Computed values

Crystal; Case; Method; Remark; Energy relative to F on the surface [eV]
subsurface interstitial F under the Al-terminated γ-TiAl(110) surface; indices of the four-atom cell, the most weakly bound atom of an adsorbed layer of 10.2 F atoms/nm² (7 per cell), with the others left on the surface, most stable site 2.15 to 5 Å deep; r2SCAN+rVV10 on rescaled rev-vdW-DF2 geometries; "the same calculation in rev-vdW-DF2 missed its lab check on pure metals; the slab may have a lower magnetic state"; 2.60
fluorine interstitial in the subsurface region of TaSi₂(101̄2) (Si-terminated); F coverage 4.9 atoms/nm² (5 per cell), most weakly bound atom at its most stable subsurface site within 2.15 Å of the surface, the rest staying adsorbed; RPBE on rescaled rev-vdW-DF2 geometries; "the same calculation in rev-vdW-DF2 missed its lab check on pure metals; a host atom moved far off its site"; 3.63